[r2SCAN+rVV10] BaMnSe2 (barium manganese selenide) (P21/c), T = 300 K: median free path (heat carriers) = 22 nm, median speed (heat carriers) = 1.7 km/s, median lifetime (heat carriers) = 12 ps
[r2SCAN] KCr3S5 (C2/m), at 300 K: median free path (heat carriers) = 23 nm, median speed (heat carriers) = 2.7 km/s, median lifetime (heat carriers) = 8.9 ps
[r2SCAN+rVV10] BaCaMgAs2 (Cmc21), at 300 K: median free path (heat carriers) = 31 nm, median speed (heat carriers) = 2.2 km/s, median lifetime (heat carriers) = 12 ps
[r2SCAN] C15 NbCo2 (Fd-3m), T = 600 K: median free path (heat carriers) = 9.3 nm, median speed (heat carriers) = 2.2 km/s, median lifetime (heat carriers) = 5.1 ps
[r2SCAN] Mg2Sn3O8 (C2/m), at 600 K: median free path (heat carriers) = 31 nm, median speed (heat carriers) = 3.5 km/s, median lifetime (heat carriers) = 7.8 ps
[r2SCAN] chalcopyrite GaAs0.5P0.5, T = 300 K: median free path (heat carriers) = 440 nm, median speed (heat carriers) = 2.9 km/s, median lifetime (heat carriers) = 120 ps
[r2SCAN] KLa2NbO6 (potassium lanthanum niobium oxide) (C2/m), T = 600 K: median free path (heat carriers) = 15 nm, median speed (heat carriers) = 2.7 km/s, median lifetime (heat carriers) = 4.6 ps
[r2SCAN] Ba3TeO6 (R-3), T = 300 K: median free path (heat carriers) = 43 nm, median speed (heat carriers) = 2.1 km/s, median lifetime (heat carriers) = 18 ps
[r2SCAN] Ca2MgNpN4 (calcium magnesium neptunium nitride) (I4/mmm), T = 300 K: median free path (heat carriers) = 65 nm, median speed (heat carriers) = 3.7 km/s, median lifetime (heat carriers) = 18 ps
[r2SCAN] CuAl2CrTi2S8 (Cm), at 300 K: median free path (heat carriers) = 140 nm, median speed (heat carriers) = 3.6 km/s, median lifetime (heat carriers) = 33 ps
[r2SCAN] CuPtTeO6 (C2/c), T = 300 K: median free path (heat carriers) = 45 nm, median speed (heat carriers) = 2.9 km/s, median lifetime (heat carriers) = 14 ps
[r2SCAN] BiScIrO6 (bismuth scandium iridium oxide) (P-31c), T = 300 K: median free path (heat carriers) = 9.1 nm, median speed (heat carriers) = 2.0 km/s, median lifetime (heat carriers) = 5.4 ps
[r2SCAN] BaTi2O5 (barium titanium oxide) (C2), T = 300 K: median free path (heat carriers) = 30 nm, median speed (heat carriers) = 3.3 km/s, median lifetime (heat carriers) = 8.8 ps
[r2SCAN+U] NiMn2O4 (nickel manganese oxide) (Imma), T = 600 K: median free path (heat carriers) = 33 nm, median speed (heat carriers) = 3.5 km/s, median lifetime (heat carriers) = 8.4 ps
[r2SCAN] Ca3Si2As4 (C2/c), T = 600 K: median free path (heat carriers) = 18 nm, median speed (heat carriers) = 2.6 km/s, median lifetime (heat carriers) = 6.1 ps
[r2SCAN+U] MgCoSiO4 (Pnma), T = 300 K: median free path (heat carriers) = 24 nm, median speed (heat carriers) = 3.9 km/s, median lifetime (heat carriers) = 6.0 ps
[r2SCAN] NaHoP2O7 (P21/c), T = 300 K: median free path (heat carriers) = 9.6 nm, median speed (heat carriers) = 2.3 km/s, median lifetime (heat carriers) = 4.3 ps
[r2SCAN+rVV10] hexagonal Sb2Te (P-3m1), at 300 K (remark: Its ground state's k-mesh showed a gap that its calculated bands lack, so these runs had an insulator's smearing and k-points, and their numbers may be far off): median free path (heat carriers) = 11 nm, median speed (heat carriers) = 1.3 km/s, median lifetime (heat carriers) = 9.1 ps
[r2SCAN] SrTiTeO6 (P312), T = 300 K: median free path (heat carriers) = 27 nm, median speed (heat carriers) = 2.9 km/s, median lifetime (heat carriers) = 9.5 ps
[r2SCAN] Pr2TiO5 (Pnma), at 600 K: median free path (heat carriers) = 15 nm, median speed (heat carriers) = 2.9 km/s, median lifetime (heat carriers) = 5.1 ps
[r2SCAN+rVV10] Sr2ZnBiSb (strontium zinc bismuth antimonide) (Cmc21), T = 300 K: median free path (heat carriers) = 17 nm, median speed (heat carriers) = 1.5 km/s, median lifetime (heat carriers) = 10 ps
[r2SCAN+U] ZnIn2CrO6 (zinc indium chromium oxide) (P1), T = 300 K: median free path (heat carriers) = 45 nm, median speed (heat carriers) = 3.0 km/s, median lifetime (heat carriers) = 13 ps
[r2SCAN] CuGa3As2Se2 (P-4m2), T = 300 K: median free path (heat carriers) = 140 nm, median speed (heat carriers) = 2.3 km/s, median lifetime (heat carriers) = 55 ps
[r2SCAN] BiIrTe (P213), at 600 K: median free path (heat carriers) = 56 nm, median speed (heat carriers) = 2.1 km/s, median lifetime (heat carriers) = 21 ps
[r2SCAN] ZnMnCr4Se8 (zinc manganese chromium selenide) (F-43m), T = 300 K: median free path (heat carriers) = 130 nm, median speed (heat carriers) = 2.4 km/s, median lifetime (heat carriers) = 40 ps
[r2SCAN+rVV10] In2Se3 (indium selenide) (R-3c), T = 600 K: median free path (heat carriers) = 10 nm, median speed (heat carriers) = 1.8 km/s, median lifetime (heat carriers) = 4.9 ps
[r2SCAN] SrIn2N2 (strontium indium nitride) (P63/mmc), T = 600 K: median free path (heat carriers) = 18 nm, median speed (heat carriers) = 2.6 km/s, median lifetime (heat carriers) = 6.6 ps
[r2SCAN] Na3Ca2TaO6 (sodium calcium tantalum oxide) (Fddd), T = 300 K: median free path (heat carriers) = 44 nm, median speed (heat carriers) = 3.5 km/s, median lifetime (heat carriers) = 12 ps
[r2SCAN] AgAlSiO4 (I-4), T = 600 K: median free path (heat carriers) = 1.9 nm, median speed (heat carriers) = 2.6 km/s, median lifetime (heat carriers) = 0.78 ps
[r2SCAN] Ca3GeN3 (R-3), T = 300 K: median free path (heat carriers) = 50 nm, median speed (heat carriers) = 3.7 km/s, median lifetime (heat carriers) = 12 ps
[r2SCAN+rVV10] Sb2S3 (P21/c), T = 300 K: median free path (heat carriers) = 20 nm, median speed (heat carriers) = 1.5 km/s, median lifetime (heat carriers) = 14 ps
[r2SCAN] Pr2ZrS5 (praseodymium zirconium sulfide) (Pnma), T = 600 K: median free path (heat carriers) = 16 nm, median speed (heat carriers) = 2.6 km/s, median lifetime (heat carriers) = 5.3 ps